Relaxed structures from a DFT study of Zn on Al's site near the interface of amorphous Al2O3 on amorphous InGaZn4O7

They can include metastable forms and reference structures, such as a clean host or a free molecule. Learned potentials proposed many of the starting structures, and made any amorphous part.

A periodic cell (Al103Ga22In22O310Zn89, net moment 1 μB), relaxed in HSE06:
546
Lattice="11 11 0 -11 11 0 0 0 25.5228" pbc="T T T"
O 2.205 11.27 0.008
Al 3.62 12.325 0.053
Zn 3.383 15.368 0.109
Zn 2.463 6.835 0.187
O -2.372 7.687 0.222
Zn 0.625 12.338 0.208
O -2.449 18.77 0.178
Al -0.236 4.654 0.324
Zn 5.066 8.711 0.339
O 5.361 14.911 0.255
Zn 0.993 1.443 0.433
Zn -5.922 8.637 0.379
Al -0.332 15.584 0.356
Zn 2.17 18.058 0.435
Zn -0.505 18.895 0.4
Zn 3.049 3.889 0.487
Zn -0.387 7.915 0.49
O -3.992 9.67 0.53
Ga -4.422 11.442 0.459
Ga 6.661 11.492 0.518
In -3.543 16.881 0.529
O 7.032 9.738 0.579
O -4.734 15.199 0.591
O 3.16 8.75 0.747
O -7.807 8.973 0.718
In -3.357 5.79 0.836
O -8.028 12.783 1.124
O -4.984 7.162 1.36
O 5.907 7.323 1.387
Zn -2.271 13.123 1.411
Zn 8.655 13.314 1.372
O 2.974 16.666 1.44
O 2.932 5.527 1.487
O 3.961 12.836 1.711
O -0.489 1.612 1.775
O -0.434 12.493 1.854
O -4.523 12.329 2.01
O -3.228 3.969 2.078
O -0.213 4.57 2.128
In 7.699 8.371 2.125
In -3.242 8.478 2.108
O 6.898 12.376 2.114
O -0.083 15.486 2.145
O 0.925 18.622 2.12
O 0.775 7.643 2.17
In 5.696 14.175 2.298
Zn 4.463 6.516 2.355
Zn 4.481 17.505 2.364
In -4.88 14.383 2.466
O -2.688 17.366 2.483
Zn 1.314 5.795 2.607
Zn 2.355 8.865 2.596
Zn -8.573 8.969 2.568
Zn 1.376 16.705 2.621
O -2.468 6.594 2.665
Zn 10.606 10.896 2.686
O -2.824 14.33 2.729
Ga -8.072 12.049 2.823
O -9.415 10.71 2.947
Zn -0.202 10.861 2.851
O -1.469 20.286 2.923
O -1.484 9.398 2.957
Zn 0.34 2.872 3.144
O 1.732 10.648 3.07
Ga 3.064 11.946 3.078
Zn 0.332 13.79 3.201
O 4.889 15.88 3.323
O 4.958 4.961 3.368
O -7.171 7.948 3.576
O 3.781 7.911 3.627
O -4.074 9.612 3.599
O 6.964 9.569 3.638
Zn -0.342 18.807 3.618
O 2.21 2.548 3.703
In -2.044 4.821 3.685
Zn -0.529 7.767 3.653
O -6.733 11.185 3.678
In -1.95 15.859 3.727
Zn -4.766 11.635 3.797
O 2.214 13.452 3.821
O 4.442 11.023 3.859
Zn 6.339 11.647 3.865
Zn -5.651 8.869 4.445
Zn 5.247 8.99 4.447
O 5.561 13.543 4.389
O -5.487 13.6 4.39
O 1.974 5.482 4.459
O 2.044 16.511 4.472
In 3.505 3.897 4.607
Ga 8.628 9.986 4.574
Ga -2.374 10.067 4.587
O -0.764 3.407 4.699
O 10.236 11.168 4.705
In 3.46 14.861 4.678
Zn -5.224 5.73 4.841
O -0.727 11.178 4.815
O -0.653 14.393 4.832
Zn 5.789 5.799 4.909
O 0.912 8.383 4.944
O -0.893 17.342 4.915
O 1.01 19.475 4.934
O -1.035 6.301 5.049
Zn -9.947 10.439 5.004
Zn 2.611 7.335 5.102
Zn 2.68 18.363 5.081
O -3.412 5.034 5.313
Zn 0.97 10.319 5.344
O -3.375 11.476 5.284
O 7.674 11.393 5.382
O -3.355 16.118 5.38
O -4.652 7.391 5.572
O 6.349 7.454 5.624
Zn -6.809 11.524 5.6
O -2.062 8.639 5.711
Zn 4.271 11.528 5.733
O -2.019 19.611 5.748
In 0.417 4.851 5.753
In 0.485 15.882 5.771
Ga -2.867 6.889 5.899
Zn 9.408 12.511 5.943
Zn -1.538 12.657 5.884
Ga -2.893 17.919 5.971
O 4.654 4.679 6.11
O -5.953 9.808 6.099
O 4.68 15.66 6.099
O 5.04 9.775 6.224
O -8.64 11.232 6.177
O 2.425 11.273 6.229
In -4.56 14.244 6.206
In 6.459 14.246 6.209
In -0.215 18.994 6.631
O 1.803 3.585 6.691
In -0.287 7.947 6.671
O 1.913 14.629 6.702
Zn -4.419 10.881 6.847
O 3.256 7.747 6.874
O -7.71 7.758 6.865
Zn 6.611 10.809 6.93
Zn 1.507 1.668 7.05
O -5.7 12.484 6.963
O 5.388 12.483 7.048
Zn 1.537 12.723 7.032
O -2.832 13.436 7.143
O 8.197 13.465 7.147
Zn -5.663 8.236 7.255
Zn 5.334 8.171 7.278
O 0.572 6.169 7.449
Zn -8.253 9.622 7.422
Zn 2.816 9.619 7.439
O 0.592 17.202 7.433
O 0.739 9.53 7.462
O -0.313 1.45 7.595
O -0.276 12.53 7.6
O -2.226 6.99 7.717
O 0.778 20.397 7.682
O -2.217 17.962 7.756
Zn 4.689 5.129 7.998
Zn 4.71 16.171 7.974
O -4.74 15.049 8.217
O 6.266 15.07 8.216
Zn 2.34 6.798 8.252
Zn 2.351 17.842 8.263
O -4.287 9.67 8.373
Zn -1.291 2.867 8.546
Ga 1.975 3.84 8.54
O -5.367 6.807 8.53
O 6.758 9.629 8.451
Zn -1.296 13.89 8.54
O 5.616 6.761 8.559
Zn 0.05 10.886 8.645
Zn -6.767 12.194 8.55
Zn 4.242 12.205 8.598
Ga 2.017 14.866 8.563
Zn 0.046 21.846 8.686
Zn -3.99 13.38 8.818
Zn 6.999 13.387 8.812
Zn -3.683 5.658 8.857
O -7.165 10.31 8.908
O 3.852 10.322 8.942
O -8.447 13.12 8.899
O 2.577 13.148 8.937
Zn -3.682 16.641 8.861
Zn -0.733 5.73 8.982
Zn -0.727 16.752 8.968
O 3.116 5.127 9.133
In -2.722 8.573 9.129
O 3.157 16.158 9.138
In 8.34 8.54 9.184
O -2.203 4.492 9.335
O -2.19 15.488 9.344
O 0.396 4 9.43
O 0.43 15.057 9.429
O -1.497 10.154 9.665
O 9.504 10.155 9.727
O 2.374 7.752 9.869
O -5.314 12.414 9.919
O 5.698 12.421 9.947
O 2.416 18.717 9.921
Zn -5.316 10.271 10.074
Zn 5.7 10.252 10.101
O -2.428 13.063 10.082
O 8.569 13.063 10.084
O -0.521 7.134 10.285
O -9.824 10.986 10.294
O 1.174 10.983 10.259
O -0.526 18.133 10.303
O -3.451 7.125 10.405
Zn -5.474 7.301 10.399
Zn 5.539 7.287 10.417
O -3.448 18.098 10.433
In -8.152 9.628 10.685
In 2.852 9.627 10.696
Ga -2.424 11.388 10.813
Ga 8.566 11.399 10.847
In -8.841 12.704 10.99
In 2.149 12.704 11
Ga -2.572 3.696 11.108
Ga 1.112 7.273 11.08
Ga -2.565 14.692 11.117
Ga 1.109 18.276 11.098
Zn 3.481 5.106 11.243
O -6.227 8.873 11.242
O 4.765 8.851 11.25
Zn 3.481 16.132 11.235
O -3.803 10.363 11.319
Zn 0.409 4.403 11.394
Zn -0.216 9.978 11.384
O 7.185 10.385 11.367
Ga -5.588 13.474 11.392
Ga 5.413 13.491 11.401
O -4.384 14.896 11.359
O 6.611 14.914 11.353
Zn 0.419 15.421 11.395
Zn -0.211 20.994 11.438
O -7.285 14.185 11.489
O 3.717 14.206 11.541
Zn -2.001 6.979 11.715
Zn -2.002 17.958 11.748
O -1.399 4.949 11.837
O -7.495 11.326 11.811
O 3.49 11.329 11.816
O -6.045 6.169 11.947
O -1.392 15.937 11.859
O 4.955 6.142 11.952
O 1.203 8.833 12.043
O 1.715 5.77 12.052
O 1.719 16.779 12.083
O 1.206 19.83 12.064
O 0.738 2.663 12.162
O -1.204 11.438 12.162
O 9.784 11.446 12.2
O 0.73 13.674 12.16
O -1.596 8.677 12.637
O -1.584 19.657 12.664
Zn -4.527 5.314 12.776
Zn -4.524 16.298 12.791
O -2.543 2.654 12.89
O -2.536 13.641 12.898
Zn 4.731 7.849 12.982
Zn -6.275 7.875 12.978
Zn -3.264 9.595 13.014
Zn 7.75 9.58 13.027
Ga -0.81 2.002 13.142
O -5.354 12.629 13.125
O 5.637 12.634 13.131
Ga -0.808 12.984 13.119
Al -6.87 11.54 13.414
Al 4.123 11.546 13.416
O -3.003 6.253 13.607
O -2.993 17.24 13.619
Zn 0.017 8.604 13.683
Zn 0.026 19.579 13.714
Zn -1.337 5.301 13.789
Zn -1.324 16.295 13.815
O 2.996 7.544 13.861
O 3.02 18.548 13.907
Al 1.999 6.077 14.015
Zn 4.298 14.267 14.048
Al 2.023 17.085 14.049
Zn 1.581 2.689 14.142
O -4.661 8.333 14.106
O 6.338 8.32 14.099
Ga -3.881 13.423 14.123
Ga 7.114 13.427 14.114
Zn -6.679 14.258 14.104
O 2.737 4.436 14.213
O 0.207 6.691 14.2
Zn 1.563 13.707 14.162
O -6.773 9.996 14.34
O 4.229 9.993 14.32
O -7.797 12.668 14.283
O 3.185 12.672 14.277
O -4.812 15.065 14.348
O 6.174 15.072 14.326
O 2.732 15.445 14.255
O 0.243 17.673 14.267
O 0.198 1.26 14.433
O -0.459 3.744 14.366
O 0.195 12.258 14.415
O -0.454 14.746 14.405
O -3.79 10.638 14.611
O 7.215 10.625 14.608
O 1.236 9.647 14.832
O 1.239 20.639 14.845
Al 2.851 8.935 14.916
Al -3.435 7.325 14.968
Al -8.145 8.939 14.967
Al -3.435 18.318 14.976
Al 5.786 9.755 15.243
Al -5.216 9.77 15.256
Al -10.631 11.009 15.565
Al 0.361 11.015 15.553
O -1.971 7.845 15.837
O -3.217 12.889 15.782
O 7.791 12.875 15.76
O -1.977 18.844 15.849
O 1.792 6.006 15.942
O 4.343 5.703 15.978
Al 0.166 6.719 16.025
O -1.292 10.436 15.954
O 9.72 10.429 15.975
Al -2.884 11.185 15.988
Al 8.125 11.169 15.978
Al 5.887 15.758 16.045
O 4.363 16.696 16.033
O 1.858 17.027 16.023
Al -0.238 3.786 16.083
Al 2.947 4.462 16.12
Al -0.239 14.783 16.121
Al -5.111 15.776 16.069
Al 0.22 17.71 16.089
O 1.497 3.26 16.239
O -4.133 6.35 16.245
O -6.402 14.248 16.184
O 4.586 14.241 16.154
Al 2.98 15.43 16.16
O -4.177 17.366 16.231
O 1.495 14.269 16.266
O -0.934 5.427 16.532
O 5.328 11.154 16.539
O -7.83 8.447 16.617
O 3.186 8.432 16.555
O -5.666 11.171 16.558
O -0.885 16.43 16.604
O -4.685 8.88 16.696
O 6.345 8.885 16.687
O -3.633 4.13 16.948
O 0.324 8.196 17.04
Al -1.272 8.978 16.956
O -3.614 15.155 16.994
Al -1.272 19.963 16.974
O -10.065 11.53 17.06
O 0.891 11.556 17.055
Al -6.161 12.783 17.143
Al 4.84 12.771 17.097
O 0.331 19.2 17.078
O -1.148 2.862 17.196
O -1.162 13.886 17.244
Al 3.534 6.51 17.385
Al 3.476 17.493 17.408
Al 1.632 2.001 17.515
Al -2.527 5.405 17.456
Al 1.617 13.005 17.527
Al -3.055 13.539 17.541
Al 7.971 13.537 17.51
Al -2.447 16.355 17.554
O -3.276 10.983 17.725
O 7.731 10.98 17.717
Al 6.443 7.449 17.784
Al -4.597 7.458 17.807
Al 1.918 8.671 17.785
O 3.049 4.768 17.885
O 3.282 12.523 17.92
O 3.068 15.719 17.946
Al 1.912 19.677 17.862
Al -4.935 10.233 17.972
Al 6.071 10.225 17.956
O -7.717 12.518 17.966
O 6.171 13.31 18.197
O -4.836 13.318 18.254
O 5.048 6.545 18.404
O -6.007 6.582 18.452
O -3.248 6.591 18.574
O 2.436 7.231 18.579
O -3.212 17.586 18.579
O 2.384 18.193 18.625
O -1.529 9.421 18.656
O -1.524 20.398 18.678
O 2.18 10.049 18.808
O 1.09 2.966 18.884
O -8.809 10.044 18.902
O 1.086 13.93 18.926
Al -0.801 3.108 19.03
O -1.874 4.563 18.988
O -4.968 8.811 19.084
O 5.997 8.807 19.067
O -2.211 12.882 19.073
O 8.821 12.876 19.059
Al -0.807 14.058 19.096
O -1.828 15.561 19.103
Al -2.079 11.125 19.235
Al 8.929 11.107 19.213
Al 3.309 11.332 19.231
O -5.939 11.082 19.321
O 5.066 11.104 19.294
Al -7.695 11.346 19.307
Al 2.502 4.221 19.431
Al 2.492 15.172 19.498
Al 5.724 14.064 19.704
Al -5.297 14.071 19.776
O -4.562 4.655 20.042
O 1.144 5.34 20.002
Al 5.227 5.917 20.045
Al -1.011 8.471 20.032
O -7.092 14.153 20.04
O -4.537 15.659 20.045
Al -2.806 5.574 20.105
Al -5.823 5.895 20.066
O 0.716 8.41 20.116
O 3.925 14.058 20.085
O 1.113 16.283 20.075
Al -0.998 19.485 20.086
Al -2.817 16.594 20.168
O 0.731 19.399 20.191
Al 2.048 6.986 20.28
O -0.355 11.237 20.278
O 10.655 11.227 20.259
Al 2.008 17.94 20.332
O -1.629 6.93 20.429
Al 1.158 10.139 20.396
O 3.578 5.652 20.544
Al -5.93 8.592 20.544
Al 5.048 8.63 20.549
Al -9.807 10.136 20.508
O 7.739 10.777 20.529
O -1.668 17.971 20.493
O -3.264 10.847 20.56
O 3.565 16.51 20.625
Al -4.935 11.328 20.841
Al 6.089 11.309 20.814
O 2.431 11.411 20.775
O -0.5 3.139 20.857
O 3.309 8.38 20.918
O -8.501 11.386 20.895
O -0.496 14.006 20.933
O -7.633 8.233 20.954
O 5.885 13.025 21.125
O -5.105 7.105 21.179
O 5.855 7.146 21.179
O -5.285 13 21.195
Al 0.595 4.428 21.365
Al 0.514 15.355 21.425
Al -0.441 1.511 21.52
O -1.55 9.139 21.595
O -5.652 9.928 21.647
O 5.287 9.973 21.638
Al -0.289 12.42 21.675
O -1.489 20.175 21.657
Al 4.232 13.568 21.807
Al -6.953 13.775 21.848
O 2.298 3.829 21.945
O -2.536 5.435 21.978
O 2.127 14.724 22.019
O -2.639 16.499 22.036
O 1.867 6.682 22.079
Al -1.912 7.224 22.145
O 1.856 17.591 22.138
Al -2.594 10.481 22.213
Al 8.392 10.476 22.206
Al -1.967 18.239 22.22
O 0.947 10.031 22.337
Al 3.374 5.378 22.386
O 9.099 12.172 22.427
O 0.997 20.98 22.424
Al 3.235 16.258 22.485
Al 2.334 11.301 22.566
O -1.785 12.111 22.557
O 0.81 1.587 22.733
Al -7.949 7.972 22.729
Al 2.939 8.128 22.676
Al -8.826 11.395 22.72
O -6.239 15.202 22.661
O 3.942 12.125 22.771
O 4.612 15.001 22.816
O 1.04 12.577 22.937
O 0.083 4.858 22.991
Al -4.975 7.079 23.042
O -4.152 11.234 23.037
O 6.813 11.263 23.007
O -7.375 12.466 23.013
O -0.251 15.783 22.976
O 4.179 6.9 23.11
Al 5.976 7.171 23.072
O -3.289 7.711 23.077
O 7.645 7.87 23.058
O -0.538 7.498 23.221
O 4.271 17.686 23.159
O -0.551 18.471 23.281
Al -0.377 9.288 23.364
O -7.573 9.681 23.407
Al -5.795 10.248 23.407
Al 5.072 10.547 23.37
Al -2.167 15.524 23.395
Al -0.39 20.288 23.382
Zn 1.223 3.261 23.539
Al -2.743 4.76 23.544
O 3.249 9.85 23.472
Al 7.834 12.616 23.547
O -3.546 14.313 23.508
O 7.278 14.271 23.478
Al 0.84 6.418 23.584
Al -3.131 12.619 23.602
Al 0.82 17.316 23.663
Al 1.592 14.24 23.756
O -2.041 9.863 23.859
O 8.967 9.956 23.881
O 2.59 5.331 24.114
O -4.305 5.631 24.112
O -5.153 8.665 24.089
O 5.763 8.878 24.069
Al 5.798 15.075 24.097
O 2.235 16.035 24.074
O 1.933 7.886 24.168
Al -5.219 15.102 24.242
O -4.621 16.811 24.163
O 2.001 18.798 24.202
Al -3.234 8.765 24.561
Al 7.693 8.905 24.553
O -8.863 11.39 24.724
Al -8.847 9.544 24.823
O 2.958 13.697 24.783
Al -7.279 12.416 24.898
O -6.598 14.051 24.945
Al 2.111 9.543 24.997
O -5.968 11.215 24.985
O -1.891 4.676 25.124
O 0.296 9.533 25.064
O 5.06 11.414 25.086
O 0.367 14.151 25.114
O 0.343 20.463 25.088
O -1.933 15.741 25.151
O -2.95 12.344 25.324
O 8.03 12.461 25.268
O 0.972 3.387 25.433
O 0.432 6.192 25.386
O 0.345 17.15 25.442
